DFT results

At the BEEF-vdW + harmonic transition-state theory on rescaled rev-vdW-DF2 geometries and vibrations level, inward diffusion of H at the Rh(111) surface (the most weakly bound atom of an adsorbed layer of 14.2 H atoms/nm² (8 per cell), with the others left on the surface, from its most stable site on the surface to that up to 2.15 Å deep, no tunneling) (remark: not checked against measurements) shows a lg(k/s⁻¹) at 200 °C of 4.6, a lg(k/s⁻¹) at 300 °C of 6.1 and a lg(k/s⁻¹) at 400 °C of 7.1.

According to r2SCAN+rVV10 + harmonic transition-state theory on rescaled rev-vdW-DF2 geometries and vibrations, inward migration of atomic oxygen at the (111) surface of copper (2.0 O atoms/nm², from its most stable site up to 2.15 Å deep to that 2.15 to 4.3 Å deep) has a lg(k/s⁻¹) at 200 °C of -1.4, a lg(k/s⁻¹) at 300 °C of 1.0 and a lg(k/s⁻¹) at 400 °C of 2.7.

At the RPBE + harmonic transition-state theory on rescaled rev-vdW-DF2 geometries and vibrations level, inward migration of hydrogen at the stepped (321) surface of molybdenum (the most weakly bound atom of an adsorbed layer of 14.4 H atoms/nm² (8 per cell), with the others left on the surface, from its most stable site on the surface to that up to 2.15 Å deep, no tunneling) (remark: not checked against measurements) shows a lg(k/s⁻¹) at 200 °C of 3.6, a lg(k/s⁻¹) at 300 °C of 5.3 and a lg(k/s⁻¹) at 400 °C of 6.5.